r2SCAN gives In2ThO4 (P4/mmm) a ΔE<sub>f</sub> of -2.61 eV atom⁻¹. PBEsol gives TlBa2PbO6 (R-3) a ΔE<sub>f</sub> of -1.57 eV atom⁻¹. r2SCAN predicts that Hf<sub>6</sub>Ni<sub>8</sub>Be<sub>15</sub> intermetallic (Fm-3m) has a ΔE<sub>f</sub> of -0.42 eV atom⁻¹. r2SCAN gives lithium potassium tungstate (P6<sub>3</sub>) a ΔE<sub>f</sub> of -2.39 eV atom⁻¹. r2SCAN predicts that ZrNbGe2 (Cmcm) has a ΔE<sub>f</sub> of -0.55 eV atom⁻¹. In experiments on AuCl (I41/amd), the formation enthalpy is -34.7 kJ/mol (298.15 K). r²SCAN+D4 gives AuCl (I41/amd) a ΔE<sub>f</sub> of -0.32 eV atom⁻¹. r²SCAN+rVV10 predicts that Si3H2Se (C2/m) has a ΔE<sub>f</sub> of -0.06 eV atom⁻¹. r2SCAN predicts that NaAu<sub>4</sub>Ga<sub>4</sub> intermetallic (I422) has a ΔE<sub>f</sub> of -0.30 eV atom⁻¹. r2SCAN gives potassium zinc antimonide (K<sub>2</sub>Zn<sub>5</sub>Sb<sub>4</sub>) (I-42m) a ΔE<sub>f</sub> of -0.30 eV atom⁻¹. HSE06 gives Rb2AgAsCl6 (Fm-3m) a ΔE<sub>f</sub> of -1.25 eV atom⁻¹. PBEsol gives TcRh<sub>2</sub> intermetallic (Cmcm) a ΔE<sub>f</sub> of -0.18 eV atom⁻¹. r²SCAN+rVV10 gives rubidium hexafluoroplumbate (P-3m1) a ΔE<sub>f</sub> of -2.68 eV atom⁻¹. r²SCAN+rVV10 predicts that Na2TaWO6 (P4/mmm) has a ΔE<sub>f</sub> of -2.60 eV atom⁻¹. r2SCAN gives PdAg2H2 (P-3m1) a ΔE<sub>f</sub> of 0.01 eV atom⁻¹. PBEsol predicts that SrBi<sub>2</sub>O<sub>2</sub>F<sub>4</sub> (I4/mmm) has a ΔE<sub>f</sub> of -2.55 eV atom⁻¹. r²SCAN+D4 predicts that Zr<sub>4</sub>O<sub>2</sub>N<sub>3</sub>F<sub>3</sub> (P1) has a ΔE<sub>f</sub> of -3.10 eV atom⁻¹. r²SCAN+rVV10 predicts that yttrium gallium carbide (YGaC) (Cmcm) has a ΔE<sub>f</sub> of -0.47 eV atom⁻¹. r²SCAN+rVV10 predicts that lead thorium oxide (Pb<sub>2</sub>ThO<sub>4</sub>) (I4/mmm) has a ΔE<sub>f</sub> of -2.51 eV atom⁻¹. In the lab, NH4ClO3 (solid) shows a formation enthalpy of -272 kJ/mol. r²SCAN+D4 gives NH<sub>4</sub>ClO<sub>3</sub> (R3m) a ΔE<sub>f</sub> of -0.41 eV atom⁻¹. r2SCAN predicts that AuAlSiSe<sub>4</sub> (I-4) has a ΔE<sub>f</sub> of -0.55 eV atom⁻¹. r2SCAN predicts that Ba<sub>2</sub>LaTe<sub>2</sub>I<sub>3</sub> (Pbam) has a ΔE<sub>f</sub> of -1.94 eV atom⁻¹. r²SCAN+rVV10 gives Si<sub>2</sub>Cl<sub>3</sub>F (Cm) a ΔE<sub>f</sub> of -1.52 eV atom⁻¹. r²SCAN+rVV10 predicts that NaY<sub>2</sub>Po<sub>3</sub> (P-3m1) has a ΔE<sub>f</sub> of -1.25 eV atom⁻¹. r²SCAN+D4 gives germanium selenide (Pnma) a ΔE<sub>f</sub> of -0.22 eV atom⁻¹. r2SCAN gives scandium hafnium tin boride (ScHf<sub>3</sub>Sn<sub>2</sub>B<sub>4</sub>) (P3m1) a ΔE<sub>f</sub> of -0.80 eV atom⁻¹. r2SCAN predicts that calcium bismuth telluride (CaBiTe<sub>2</sub>) (R-3m) has a ΔE<sub>f</sub> of -0.78 eV atom⁻¹. r²SCAN+rVV10 gives WSeBr<sub>4</sub> (P-1) a ΔE<sub>f</sub> of -0.52 eV atom⁻¹. r²SCAN+rVV10 gives rubidium yttrium sulfide (RbYS<sub>2</sub>) (R-3m) a ΔE<sub>f</sub> of -2.18 eV atom⁻¹. r2SCAN gives sodium tetrafluoroaluminate (Cmcm) a ΔE<sub>f</sub> of -3.60 eV atom⁻¹. r2SCAN gives TlFeOF2 (P4/mmm) a ΔE<sub>f</sub> of -1.93 eV atom⁻¹. r2SCAN gives Li<sub>4</sub>ScSeBr<sub>5</sub> (C2/m) a ΔE<sub>f</sub> of -1.75 eV atom⁻¹. r2SCAN gives Ag2AlIO6 (Fm-3m) a ΔE<sub>f</sub> of -0.84 eV atom⁻¹.